DFT results

BaFeO3 [C2/c]; r2SCAN+U; ΔEf -2.13 eV per atom
MnNi4Al [Cmcm]; DFT (r2SCAN); ΔEf -0.35 eV per atom
sodium lanthanum oxide (NaLaO2) [R-3m]; DFT (r2SCAN); ΔEf -2.84 eV per atom
CoOsIr [P-3m1]; DFT (PBEsol); ΔEf 0.04 eV per atom
RbPdF3 [R-3m]; hybrid DFT (HSE06); ΔEf -2.00 eV per atom
Cs2NdBiO5 [Imma]; DFT (r2SCAN); ΔEf -1.75 eV per atom
Li4Sr3Sb4 [Immm]; DFT (r2SCAN); ΔEf -1.04 eV per atom
Li2PdP [P63/mmc]; DFT (r2SCAN); ΔEf -0.72 eV per atom
SnTaS3 [Pnma]; r2SCAN+rVV10; ΔEf -0.88 eV per atom
LiCrSe2 [P63/mmc]; DFT (r2SCAN); ΔEf -1.06 eV per atom
CoPt2Cu [P4/mmm]; DFT (r2SCAN); ΔEf -0.15 eV per atom
MnP2O7 [Pa-3]; r2SCAN+U; ΔEf -2.18 eV per atom
MgOH3F3 [R3c]; DFT (PBE); ΔEf -2.08 eV per atom
Ba2ZnH6 [C2]; DFT (r2SCAN); ΔEf -0.45 eV per atom
Ba3AsI3 [R3c]; r2SCAN+rVV10; ΔEf -1.90 eV per atom
NiCoF6 [P2/c]; r2SCAN+U; ΔEf -1.97 eV per atom
BaW3O9 [P6/mmm]; DFT (r2SCAN); ΔEf -2.44 eV per atom
CsAu4Ge [Cmcm], without spin polarization; DFT (r2SCAN); ΔEf -0.11 eV per atom
RbC6F [P3m1]; r2SCAN+rVV10; ΔEf -0.65 eV per atom
Cs12Fe2Mo4O21 [P1]; r2SCAN+U; ΔEf -1.99 eV per atom
La2Ni12Si5 [R-3m], without spin polarization; DFT (r2SCAN); ΔEf -0.41 eV per atom
Rb3CrI5F [Pm]; r2SCAN+rVV10; ΔEf -1.53 eV per atom
Li3AuO [Pm-3m]; r2SCANh; ΔEf -1.26 eV per atom
Zr4Os3 [I4/mmm], without spin polarization; DFT (r2SCAN); ΔEf -0.53 eV per atom